Q: What does binary-encounter-Bethe (BEB) theory on G0W0 levels//ωB97X-D3(BJ) give for gaseous TeF3 (name: tellurium trifluoride) (remark: this method missed its lab check)?
A: The peak electron-impact total ionization cross section (TICS) is 7.61 Å².

Task: estimate the binary-encounter-Bethe (BEB) theory on G0W0 levels//ωB97X-D3(BJ) result for gaseous GaMe(OAc) (name: (acetato)(methyl)gallium) (remark: this method missed its lab check).
Answer: peak electron-impact total ionization cross section (TICS) 14.2 Å²

Task: estimate the binary-encounter-Bethe (BEB) theory on Hartree-Fock orbitals with an ωB97M-V threshold result for gaseous Si(NH2)(OMe) (name: amido(methoxo)silicon) (remark: this method missed its lab check).
Answer: peak electron-impact total ionization cross section (TICS) 9.90 Å²

Task: estimate the binary-encounter-Bethe (BEB) theory on G0W0 levels//ωB97X-D3(BJ) result for gaseous NOI (name: iodooxonitrogen) (remark: this method missed its lab check).
Answer: peak electron-impact total ionization cross section (TICS) 8.59 Å²

Q: What does binary-encounter-Bethe (BEB) theory on Hartree-Fock orbitals with an ωB97M-V threshold give for gaseous MgCl(NEt2) (name: chloro(diethylamido)magnesium) (remark: this method missed its lab check)?
A: The peak electron-impact total ionization cross section (TICS) is 18.7 Å².

Task: estimate the binary-encounter-Bethe (BEB) theory on Hartree-Fock orbitals with an ωB97M-V threshold result for gaseous ZnH(OMe) (name: hydrido(methoxo)zinc) (remark: this method missed its lab check).
Answer: peak electron-impact total ionization cross section (TICS) 7.69 Å²

Task: estimate the binary-encounter-Bethe (BEB) theory on G0W0 levels//ωB97X-D3(BJ) result for gaseous Nb(SiMe3)Cl4 (name: tetrachloro(trimethylsilyl)niobium) (remark: not checked against measurements).
Answer: peak electron-impact total ionization cross section (TICS) 31.9 Å² and electron ionization (EI) cross-section peak energy 68 eV

Task: estimate the binary-encounter-Bethe (BEB) theory on Hartree-Fock orbitals with an ωB97M-V threshold result for gaseous ZrCl3(hfac) (name: trichloro(hexafluoroacetylacetonato)zirconium) (remark: not checked against measurements).
Answer: peak electron-impact total ionization cross section (TICS) 25.9 Å² and electron ionization (EI) cross-section peak energy 96 eV